Compound, Symmetry, System, Method, Remark, Result
outward diffusion of H at the Si/Ti-terminated C54-TiSi2(131) surface, -, "axes a < b < c, 1.4 H atoms/nm², from its most stable site up to 2.15 Å deep to that on the surface, no tunneling", rev-vdW-DF2 + harmonic transition-state theory, not checked against measurements, log10 k (k in s⁻¹) at 200 °C 11.6; log10 k (k in s⁻¹) at 300 °C 11.9; log10 k (k in s⁻¹) at 400 °C 12.1
wurtzite AlN, -, "Y–Zn complex (Y_Al–Zn_Al), charge +1, spin 1, about C1 symmetry, nucleus: Y with 5 N at 2.14 to 2.86 Å, part of the defect, 2.18 Å from the atom with the most spin", PBEsol on HSE06 geometries, the isotropic part lacks core polarization, ⁸⁹Y isotropic hyperfine coupling constant -1.59 MHz; anisotropic ⁸⁹Y hyperfine parameter b (A∥ = a + 2b) -4.75 MHz
"Sn-substituted GaAs (F-43m, As-site dopant fraction 6.25%, dopant concentration 1.4×10²¹ cm⁻³)", -, "periodically repeated neutral dopants, lattice constants fixed at the undoped r2SCAN values, no SOC", TASK on r2SCAN geometries, "not checked against measurements; the mass is rough, as the band is strongly mixed", "carrier group velocity at the Fermi surface divided by that of the pristine host band, corrected for the array's zone folding 1.02"
fluorine-terminated m-HfO2(-111) with a F surface density of 18.3 nm⁻², -, "reaction Hf(OCH3)* + F* + Si(CH3)3(OCH3)(g) → Hf(OCH3)2* + SiF(CH3)3(g) at a top Hf atom (originally bonded to 6 F; already out on the surface, 6.3 Å from its lattice site), rebuilt surface structure, A_cell = 1.31 nm²", ωB97M-V//r2SCAN+rVV10, "not checked against measurements; includes a rearrangement of the surface; the surface has many rebuilt forms, and lower ones may exist; the surface is metastable, as it has a lower form", reaction energy of the ligand's uptake -0.38 eV
Si–N bond cleavage in Si(CH3)2(NH2)-NHSiH3 (a cluster model of SiCN) by H3PO4 together with H3O⁺ in aqueous solution, -, "3 additional explicit water molecules, 1 M preassociated etchant, associative pathway", ωB97M-V/C-PCM//B3LYP-D4, this method missed its lab check; the change with temperature is unreliable; the vibrations don't confirm a saddle; ωB97M-V's Si-N barriers are far below those from measured etch rates, log10 of the per-bond transition state theory rate in s⁻¹ at 80 °C with 1 M preformed etchant complex 9.2; log10 of the per-bond transition state theory rate in s⁻¹ at 160 °C with 1 M preformed etchant complex 9.8
(0001) face of beta-Si3N4 carrying 6.0 NH2 sites and 6.0 NH sites per nm², -, "band of the antisymmetric Si-N stretch of NH2 bonded to two Si (one mode per cell) at the reacting site after the step N-H* + MoCl5 → N-MoCl4* + HCl, cell covering 1.5 square nanometres", r2SCAN+rVV10, "other bonds also changed, which the equation doesn't show; the product may have lower forms", average interatomic distance in the bonds that stretch 1.835 Å; bond-parallel Cartesian force constant k∥ between the two bonded atoms 9.1 eV/Å²
the reaction Ni(Me-amd)* + H* → Ni* + HMe-amd* on Ni/Si-terminated NiSi(010) (axes b < a < c), -, "HMe-amd: N,N'-dimethylacetamidine, Me-amd: N,N'-dimethylacetamidinate", harmonic transition-state theory on r2SCAN+rVV10//rev-vdW-DF2, "the same calculation in rev-vdW-DF2 missed its lab check on barriers; the saddle is only one stage's, and another may be higher; DFT didn't follow the whole path", "log10 of the forward rate constant in site⁻¹ s⁻¹ at 200 °C and unit coverages -1.2; log10 of the forward rate constant in site⁻¹ s⁻¹ at 300 °C and unit coverages 1.4; log10 of the forward rate constant in site⁻¹ s⁻¹ at 400 °C and unit coverages 3.2; 300 °C reverse rate constant per site at unit coverages, log10(k/s⁻¹) 5.7"
"OSiMe3/OH-terminated a-SiO2 (2.1 and 2.1 groups/nm², respectively)", -, "band of the antisymmetric Si-C stretch of CH3 bonded to Si (mixed with the rock of CH3 bonded to Si; 5 modes per cell), cell covering 1.5 square nanometres", PBEsol, "not checked against measurements; one small patch, and a learned potential made the glass; less sure, as it couples to atoms that were held", infrared intensity per cell for polarization perpendicular to the surface 2.9 km/mol
reaction TaH(NH2)Cp2* → TaHCp2(NH)* + H* on N-terminated ε-TaN(10-11), -, -, harmonic transition-state theory on r2SCAN+rVV10//rev-vdW-DF2, the same calculation in rev-vdW-DF2 missed its lab check on barriers, "300 °C reverse rate constant per site at unit coverages, log10(k/s⁻¹) -4.3"
O vacancy in the near-interface region of SiO2 on strained Si0.75Ge0.25(001) (matched to Si), -, "2.0 Å into the amorphous SiO2 from interface 1, total charge 0, reaction: Si-Si + HF → Si-F + H-Si", HISS, one path at one site in one model; may include a change elsewhere in the stack; not checked against measurements, "forward barrier height 1.19 eV; activation energy for the reverse reaction, Ea,r 2.95 eV; reaction energy ΔEr (EFS − EIS) -1.76 eV"
pristine (001) facet of m-HfO2, -, "surface Hf atom (bonded to 5 O, and to N of the adsorbate; 0.8 Å below the adsorbate-free surface's top heavy atom) beside intact adsorbed N2H4, θ = 0.95 nm⁻²", PBEsol ΔSCF on r2SCAN+rVV10 geometries, "its lab check passed, but had no case like this; the surface is metastable, as it has a lower form; less sure for a transition metal in a compound", XPS chemical shift of Hf 4f7/2 from the substrate component 0.16 eV
orthorhombic Si2CN4, #41, Sb incorporated on the C sublattice (Sb_C), HSE06, -, minimum Sb–N interatomic distance in charge state -2 1.95 Å; off-centre displacement of the Sb atom at charge -2 1.26 Å; minimum Sb–N interatomic distance in charge state -3 1.94 Å; off-centre displacement of the Sb atom at charge -3 1.02 Å
hydroxylated m-ZrO2(001) surface at a bridging OH coverage of 7.5 nm⁻², -, "band of the O-H stretch of hydrogen-bonded OH bonded to two Zr (the higher in wavenumber of 2 such; one mode per cell) at the reacting site after the step O-H* + MoO2Cl2 → O-MoO2Cl* + HCl, cell covering 1.1 square nanometres", r2SCAN+rVV10, the product may have lower forms, average interatomic distance in the bonds that stretch 0.980 Å; bond-parallel Cartesian force constant k∥ between the two bonded atoms 40.7 eV/Å²; H···O hydrogen-bond length 1.92 Å
"Ta(NMe2)5 adsorbed on fluorinated anatase TiO2(101), with 5.2 terminal F and 5.2 bridging F per nm²", -, "not dissociated, surface concentration 0.86E14 cm-2", r2SCAN+rVV10, "not checked against measurements; the gap nearly closes, so it's sensitive to the cell and method", adsorbate binding energy Eb (more negative = stronger binding) -1.75 eV
the gas-phase abstraction Zn(C2H5)2 + CH3 → Zn(C2H4)(C2H5) + CH4, -, -, CCSD(T)//ωB97X-D3(BJ), -, ΔH_rxn at 298 K -46.6 kJ mol⁻¹
"isolated Ru adatom at the A-type step (square microfacet) of Ru(0001), with every third edge site occupied by Co", -, -, r2SCAN+rVV10, the program warned about an electronic state; functionals disagree on its spin; the added element's arrangement is assumed, energy change on moving from the terrace to the foot of the step -1.079 eV